With HSE06+SOC, we obtain for conduction-band electrons in orthorhombic Sr3Al2N4 (Pnna) a Seebeck coefficient (1e+18 cm⁻³ doping, 600 K) of -451 μV/K, a Seebeck coefficient (1e+19 cm⁻³ doping, 600 K) of -257 μV/K and a Seebeck coefficient (1e+20 cm⁻³ doping, 600 K) of -97 μV/K. With r²SCAN+SOC, we obtain for p-type carriers in monoclinic strontium zinc tungstate a Seebeck coefficient (1e+18 cm⁻³ doping, 600 K) of 778 μV/K, a Seebeck coefficient (1e+19 cm⁻³ doping, 600 K) of 580 μV/K, a Seebeck coefficient (1e+20 cm⁻³ doping, 600 K) of 383 μV/K and a Seebeck coefficient (1e+21 cm⁻³ doping, 600 K) of 194 μV/K. With r²SCAN+SOC, we obtain for conduction-band electrons in orthorhombic strontium zinc oxide (SrZnO2) (Pnma) a Seebeck coefficient (1e+18 cm⁻³ doping, 600 K) of -447 μV/K, a Seebeck coefficient (1e+19 cm⁻³ doping, 600 K) of -253 μV/K and a Seebeck coefficient (1e+20 cm⁻³ doping, 600 K) of -94 μV/K. With r²SCAN+SOC, we obtain for p-type carriers in rhombohedral Sr2AgO2F (R-3m) (remark: The holes are so heavy that they may hop rather than move in bands, which the calculation assumes) a Seebeck coefficient (1e+18 cm⁻³ doping, 600 K) of 877 μV/K, a Seebeck coefficient (1e+19 cm⁻³ doping, 600 K) of 678 μV/K, a Seebeck coefficient (1e+20 cm⁻³ doping, 600 K) of 480 μV/K and a Seebeck coefficient (1e+21 cm⁻³ doping, 600 K) of 281 μV/K. With r²SCAN+SOC, we obtain for conduction-band electrons in hexagonal zinc oxide (ZnO) (P63mc) a Seebeck coefficient (1e+18 cm⁻³ doping, 600 K) of -373 μV/K, a Seebeck coefficient (1e+19 cm⁻³ doping, 600 K) of -187 μV/K and a Seebeck coefficient (1e+20 cm⁻³ doping, 600 K) of -65 μV/K. With r²SCAN+SOC, we obtain for p-type carriers in monoclinic Ba2YCu5S6 (C2/m) (remark: The undoped crystal's own electrons and holes change the coefficient by 10 μV/K or more up to 10¹⁸ per cm³ at 900 K, and the second set's often at heavier doping and lower temperature too. Those values hang on the gap, and on giving electrons and holes the same relaxation time. r2SCAN usually makes a gap too narrow. HSE06 gives these bands a gap of 1.83 eV) a Seebeck coefficient (1e+18 cm⁻³ doping, 600 K) of 630 μV/K, a Seebeck coefficient (1e+19 cm⁻³ doping, 600 K) of 432 μV/K, a Seebeck coefficient (1e+20 cm⁻³ doping, 600 K) of 243 μV/K and a Seebeck coefficient (1e+21 cm⁻³ doping, 600 K) of 99 μV/K. Calculations on conduction-band electrons in trigonal bismuth telluroiodide (BiTeI) (P3m1) with HSE06+SOC yield a Seebeck coefficient (1e+18 cm⁻³ doping, 600 K) of -353 μV/K, a Seebeck coefficient (1e+19 cm⁻³ doping, 600 K) of -235 μV/K and a Seebeck coefficient (1e+20 cm⁻³ doping, 600 K) of -97 μV/K. With r²SCAN+SOC, we obtain for conduction-band electrons in orthorhombic ordered Rb0.5Li0.5BH4 (Cmc21) a Seebeck coefficient (1e+18 cm⁻³ doping, 600 K) of -533 μV/K, a Seebeck coefficient (1e+19 cm⁻³ doping, 600 K) of -336 μV/K and a Seebeck coefficient (1e+20 cm⁻³ doping, 600 K) of -153 μV/K. With HSE06+SOC, we obtain for p-type carriers in trigonal Sr5Ta4O15 (P-3m1) a Seebeck coefficient (1e+18 cm⁻³ doping, 600 K) of 658 μV/K, a Seebeck coefficient (1e+19 cm⁻³ doping, 600 K) of 460 μV/K, a Seebeck coefficient (1e+20 cm⁻³ doping, 600 K) of 266 μV/K and a Seebeck coefficient (1e+21 cm⁻³ doping, 600 K) of 110 μV/K. Calculations on conduction-band electrons in rhombohedral Ba6Sc2W3O18 (R-3m) with HSE06+SOC yield a Seebeck coefficient (1e+18 cm⁻³ doping, 600 K) of -762 μV/K, a Seebeck coefficient (1e+19 cm⁻³ doping, 600 K) of -564 μV/K, a Seebeck coefficient (1e+20 cm⁻³ doping, 600 K) of -365 μV/K and a Seebeck coefficient (1e+21 cm⁻³ doping, 600 K) of -161 μV/K. Calculations on electrons in Al2Te5 (C2/m) with r²SCAN+SOC (remark: The undoped crystal's own electrons and holes change the coefficient by 10 μV/K or more up to 10¹⁸ per cm³ at 900 K, and the second set's often at heavier doping and lower temperature too. Those values hang on the gap, and on giving electrons and holes the same relaxation time. r2SCAN usually makes a gap too narrow. HSE06 gives these bands a gap of 1.38 eV) yield a Seebeck coefficient (1e+18 cm⁻³ doping, 600 K) of -546 μV/K, a Seebeck coefficient (1e+19 cm⁻³ doping, 600 K) of -350 μV/K, a Seebeck coefficient (1e+20 cm⁻³ doping, 600 K) of -175 μV/K and a Seebeck coefficient (1e+21 cm⁻³ doping, 600 K) of -81 μV/K. With HSE06+SOC, we obtain for p-type carriers in trigonal CaAl12Si4O27 (P-3) (remark: The holes are so heavy that they may hop rather than move in bands, which the calculation assumes) a Seebeck coefficient (1e+18 cm⁻³ doping, 600 K) of 848 μV/K, a Seebeck coefficient (1e+19 cm⁻³ doping, 600 K) of 649 μV/K, a Seebeck coefficient (1e+20 cm⁻³ doping, 600 K) of 451 μV/K and a Seebeck coefficient (1e+21 cm⁻³ doping, 600 K) of 253 μV/K. Calculations on conduction-band electrons in monoclinic Lu2ZnO4 (C2/m) with HSE06+SOC yield a Seebeck coefficient (1e+18 cm⁻³ doping, 600 K) of -492 μV/K, a Seebeck coefficient (1e+19 cm⁻³ doping, 600 K) of -297 μV/K and a Seebeck coefficient (1e+20 cm⁻³ doping, 600 K) of -124 μV/K. With r²SCAN+SOC, we obtain for conduction-band electrons in gamma-lead tetragermanate a Seebeck coefficient (1e+18 cm⁻³ doping, 600 K) of -726 μV/K, a Seebeck coefficient (1e+19 cm⁻³ doping, 600 K) of -528 μV/K, a Seebeck coefficient (1e+20 cm⁻³ doping, 600 K) of -330 μV/K and a Seebeck coefficient (1e+21 cm⁻³ doping, 600 K) of -140 μV/K. Calculations on p-type carriers in rock-salt holmium bismuthide with r²SCAN+SOC (remark: The undoped crystal's own electrons and holes change the coefficient by 10 μV/K or more up to 10²¹ per cm³ at 300 K, up to 10²¹ at 600 K and up to 10²¹ at 900 K, and the second set's often at heavier doping and lower temperature too. Those values, of which some even have their sign reversed, hang on the overlap, and on giving electrons and holes the same relaxation time. r2SCAN can close a real gap. In the DFT code and without spin-orbit coupling, HSE06 gives these bands no gap) yield a Seebeck coefficient (1e+18 cm⁻³ doping, 600 K) of -12 μV/K, a Seebeck coefficient (1e+19 cm⁻³ doping, 600 K) of -12 μV/K, a Seebeck coefficient (1e+20 cm⁻³ doping, 600 K) of -12 μV/K and a Seebeck coefficient (1e+21 cm⁻³ doping, 600 K) of -1 μV/K. With HSE06+SOC, we obtain for p-type carriers in tetragonal LaYZn2As2O2 (P4mm) a Seebeck coefficient (1e+18 cm⁻³ doping, 600 K) of 613 μV/K, a Seebeck coefficient (1e+19 cm⁻³ doping, 600 K) of 418 μV/K, a Seebeck coefficient (1e+20 cm⁻³ doping, 600 K) of 238 μV/K and a Seebeck coefficient (1e+21 cm⁻³ doping, 600 K) of 88 μV/K.